Ba2Mn2Ni2Sb3As in C2 | GGA-PBEsol | bulk modulus: 53 GPa
Sr$_{4}$MgSe$_{5}$ in R$\bar{3}$m, #166 | GGA-PBEsol | bulk modulus: 48 GPa
Sr$_{3}$AsClBr$_{2}$ in P4/mmm, #123 | PET-MAD-S 1.6 (machine-learned potential) | bulk modulus: 32 GPa
Ba$_{4}$N$_{2}$HCl in R$\bar{3}$m, #166 | GGA-PBEsol | bulk modulus: 40 GPa
ZrMo5 in Cmmm | PET-OMAD-S (machine-learned potential) | bulk modulus: 217 GPa
BaInAlGe2 in P3m1 | HSE06 | bulk modulus: 51 GPa
Ni$_{3}$PdIn$_{8}$ in Pm$\bar{3}$m, #221 | GGA-PBEsol | bulk modulus: 93 GPa
Ca3YPt4Cd2 in C2 | GGA-PBEsol | bulk modulus: 89 GPa
NbIn$_{2}$ in P4/mmm, #123 | HSE06 | bulk modulus: 103 GPa
MgZnPb$_{2}$As$_{4}$ in I$\bar{4}$, #82 | GGA-PBEsol | bulk modulus: 50 GPa
Ta$_{2}$AgCu$_{5}$ in P4/mmm, #123 | SevenNet-0 (machine-learned potential) | bulk modulus: 193 GPa
Al$_{2}$BN$_{2}$P in Imm2, #44 | GGA-PBEsol | bulk modulus: 181 GPa
TiTaW$_{2}$Si$_{2}$ in Fmm2, #42 | MACE-MPA-0 (machine-learned potential) | bulk modulus: 267 GPa
ordered Cd$_{0.625}$Hg$_{0.375}$S in P3m1, #156 | GGA-PBEsol | bulk modulus: 61 GPa
LuZr3 in P-6m2 | PET-OMat-S (machine-learned potential) | bulk modulus: 75 GPa
MoNiAl$_{2}$ in Fm$\bar{3}$m, #225 | GGA-PBEsol | bulk modulus: 170 GPa
MgHg$_{2}$Cd$_{3}$S$_{3}$Te$_{3}$ in P31m, #157 | LDA | bulk modulus: 52 GPa
Cs6OTe2 in Fm-3m | GGA-PBEsol | bulk modulus: 13 GPa
Ni4Ag4Ge in I4/mmm | GGA-PBEsol | bulk modulus: 151 GPa
LaAl3C3 in P63/mmc | GGA-PBEsol | bulk modulus: 148 GPa
PdIn$_{2}$ in Fm$\bar{3}$m, #225 | SevenNet-l3i5 (machine-learned potential) | bulk modulus: 75 GPa
HfTiN2O in I4mm | r²SCAN | bulk modulus: 173 GPa
Ta2SiGe3 in C2 | MACE-MPA-0 (machine-learned potential) | bulk modulus: 193 GPa
RhPt$_{2}$Al$_{2}$ in P$\bar{3}$m1, #164 | HSE06 | bulk modulus: 190 GPa
SrLa$_{2}$Te$_{2}$F$_{4}$ in I4/mmm, #139 | HISS | bulk modulus: 73 GPa
Nb$_{4}$N$_{2}$SnS in P$\bar{6}$m2, #187 | PET-OMat-S (machine-learned potential) | bulk modulus: 147 GPa
CaMgSe$_{2}$ in P4/mmm, #123 | PET-OMAD-S+D3(BJ) (machine-learned potential) | bulk modulus: 63 GPa
VAu in P2/m | HSE06 | bulk modulus: 192 GPa
Pt$_{3}$Cu$_{2}$Ge in Cmmm, #65 | r²SCAN | bulk modulus: 209 GPa
CdZn$_{2}$In$_{2}$O$_{6}$ in R3m, #160 | MACE-MPA-0 (machine-learned potential) | bulk modulus: 124 GPa
TaV$_{5}$ in P$\bar{3}$m1, #164 | PET-MAD-S 1.6 (machine-learned potential) | bulk modulus: 146 GPa
LiNbOsSi in F-43m | N12 | bulk modulus: 218 GPa